{"formula": "tetragonal La3LuAg4O4", "sg": "I4mm", "xc": "optPBE-vdW", "E_form [eV/atom]": -2.1}
{"formula": "cubic RhSb", "sg": "P2_13", "xc": "AM05", "remark": "doubtful: it includes the strain energy of another functional's geometry", "E_form [eV/atom]": -0.3}
{"formula": "trigonal SnGe2SeTe2", "sg": "P3m1", "xc": "rVV10", "E_form [eV/atom]": -0.2}
{"formula": "tetragonal TaAuAl", "sg": "I4mm", "xc": "WC", "E_form [eV/atom]": -0.3}
{"formula": "Pb6CdTe7", "sg": "I4/mmm", "xc": "DFT-PBEsol", "E_form [eV/atom]": -0.3}
{"formula": "cubic Ca3InO", "sg": "Pm-3m", "xc": "SevenNet-0 (machine-learned potential)", "E_form [eV/atom]": -1.5}
{"formula": "BaB2SiO6", "sg": "R-3", "xc": "TM", "E_form [eV/atom]": -2.7}
{"formula": "monoclinic Y6Ge3Se2S", "sg": "C2/m", "xc": "DFT-HSE06", "E_form [eV/atom]": -1.6}
{"formula": "BaMgH2O2At2", "sg": "Cm", "xc": "DFT-PBEsol", "E_form [eV/atom]": -1.7}
{"formula": "cubic Sc5AuS8", "sg": "F-43m", "xc": "DFT-PBEsol", "E_form [eV/atom]": -1.7}
{"formula": "orthorhombic ScYPt2", "sg": "Amm2", "xc": "r²SCAN+rVV10", "remark": "doubtful: it includes the strain energy of another functional's geometry", "E_form [eV/atom]": -1.3}
{"formula": "tetragonal MgCoO2", "sg": "P4/mmm", "xc": "DFT-r2SCAN", "remark": "not the ground state; doubtful: the run may have ended in a false, metastable or unconverged electronic or spin state", "E_form [eV/atom]": -2.0}
{"formula": "orthorhombic Sr3PbO4", "sg": "Amm2", "xc": "DFT (LDA)", "E_form [eV/atom]": -2.9}
{"formula": "tetragonal BaSr3Br4I4", "sg": "I4mm", "xc": "TPSS", "remark": "doubtful: it includes the strain energy of another functional's geometry", "E_form [eV/atom]": -2.1}
{"formula": "Au6TeSe6", "sg": "R-3m", "xc": "DFT-HSE06", "E_form [eV/atom]": 0.1}
{"formula": "orthorhombic Ca2ZnTe2S", "sg": "Immm", "xc": "SevenNet-0 (machine-learned potential)", "E_form [eV/atom]": -1.3}
{"formula": "orthorhombic Na2PbI4", "sg": "Cmmm", "xc": "PET-OMAD-S (machine-learned potential)", "E_form [eV/atom]": -1.1}
{"formula": "triclinic Ta2AgCl12", "sg": "P-1", "xc": "HSE06+D3(BJ)", "E_form [eV/atom]": -1.2}
{"formula": "Cd3ZnTe4", "sg": "P-4m2", "xc": "DFT-PBEsol", "E_form [eV/atom]": -0.4}
{"formula": "Zr2TiGa", "sg": "P4/mmm", "xc": "SCAN+rVV10", "E_form [eV/atom]": -0.4}
{"formula": "tetragonal Ta4CrRu3N4", "sg": "I4mm", "xc": "PET-OMat-S (machine-learned potential)", "E_form [eV/atom]": -0.7}
{"formula": "tetragonal MoPt2Ni", "sg": "P4/mmm", "xc": "SOGGA", "E_form [eV/atom]": -0.1}
{"formula": "HgSnN2", "sg": "I-42d", "xc": "PET-OMat-S (machine-learned potential)", "E_form [eV/atom]": 0.5}
{"formula": "monoclinic Sr2PdPtSb2", "sg": "Pc", "xc": "rev-vdW-DF2", "remark": "doubtful: it includes the strain energy of another functional's geometry", "E_form [eV/atom]": -0.8}